Calculated properties

La2MoN2O2 (P-6m2, #187), at a pressure of 5 GPa / DFT (PBE) / electronic density of states near the Fermi level (within about 0.2 eV) 0.237 states/eV per atom / maximum local spin moment 0.556 μ_B
VSn2 (P6422, #181) / DFT (PBE) / electronic density of states near the Fermi level (within about 0.2 eV) 0.692 states/eV per atom / spin polarization ratio near the Fermi energy 29.35 % / maximum local spin moment 0.559 μ_B
LiIn (Fd-3m, #227) / RPBE / electronic density of states near the Fermi level (within about 0.2 eV) 0.225 states/eV per atom / avg. Fermi velocity vF 6.498 10⁵ m/s
IrNiGeSi (Pm, #6) / DFT (PBEsol) / electronic density of states near the Fermi level (within about 0.2 eV) 0.342 states/eV per atom